amorphous SiO2 with 4.1 F per nm², etch step (*O)3SiF + CF2(g) → (*O)2SiF-CF2-*O (CF2 inserting into the Si-O back bond), at a site with one Si that starts bonded to F at 1.56, O at 1.61, O at 1.62 and O at 1.64 Å, whose 1.62 Å bond breaks, 1.45 nm² cell / HSE06-D3(BJ)//r2SCAN+rVV10 (remark: r2SCAN+rVV10 missed its lab check on barriers; one patch of a glass that a learned potential made; one site of one small amorphous model; the surface is metastable, as it has a lower form) / energy barrier from the adsorbed reactants to the transition state: 0.68 eV / relative TS energy (separated reactants = 0): 0.43 eV / reverse activation energy: 1.83 eV / overall activation energy (maximum energy increase from any state to any subsequent state): 0.68 eV
SiC (F-43m), interstitial He at the Si core of the Lomer edge dislocation, Burgers vector 1/2⟨110⟩, line along ⟨110⟩, glide plane (001), core structure: 5/7 ring, one defect per 12.3 Å of line / dielectric-dependent r2SCAN hybrid on r2SCAN geometries (remark: the same calculation in r2SCAN missed its lab check in Si; the crystal between the cell's cores is strongly sheared) / E_b to the dislocation (q = 0, E_b > 0 attractive): 1.51 eV
bare Ru(10-10) following fluorine adsorption, 1.1 × 10¹⁴ cm⁻² F added, reaction F(g) → F(surface), in-plane supercell area: 0.92 nm2 / r2SCAN+rVV10 (remark: this method missed its lab check; r2SCAN+rVV10's magnetism here may be an artefact) / mean differential reaction energy over the range from zero to this coverage: -4.42 eV
monoclinic HfO2 (P2_1/c, monoclinic), fluorine-niobium pair (F_O–Nb_Hf), charge 0, spin 1, on the O site with 3 Hf at a mean 2.08 Å, about C1 symmetry, nucleus: Hf with 7 O at 2.02 to 2.26 Å, 3.92 Å from the atom with the most spin / hybrid DFT (HSE06) / spin-up minus spin-down electron count in the atom's Voronoi cell: 0.011 electrons / d-orbital spin population in the atom's PAW sphere: 0.010 electrons
interstitial H near the amorphous SiO2/β-Ga2O3(010) interface, 0.6 Å from interface 2 in a-SiO2, bonded to 1 O for q = +1 and to 1 Ga for q = -1 / HISS (remark: one site in one model; one charge is only metastable; the same calculation in HSE06 missed its lab check) / E(+1/0) − E_V(β-Ga2O3): 7.18 eV
2H-AlN, yttrium-nitrogen pair (Y_Al–N_i), charge -1, atom: Y with 6 N at 2.18 to 2.83 Å, part of the defect / HSE06 ΔSCF on r2SCAN geometries (remark: such values missed their lab check, which had only other elements) / Y 3d core-level shift with respect to Y_Al in the 0 charge state: -1.30 eV
gaseous BMe2(OH2), name: aquadimethylboron / binary-encounter-Bethe (BEB) theory on Hartree-Fock orbitals with an ωB97M-V threshold (remark: this method missed its lab check) / total electron ionization (EI) cross-section maximum: 11.1 Å²
antiferrodistortive SrTiO3, cobalt incorporated on the titanium sublattice, charge 0, spin 1/2, about C1 symmetry, nucleus: Ti with 6 O at 1.89 to 2.04 Å, 3.89 Å from the atom with the most spin / hybrid DFT (HSE06) (remark: not checked against measurements; some of the distortion may be the host's own) / ⁴⁷Ti quadrupolar coupling constant: 6.10 MHz / η_EFG: 0.87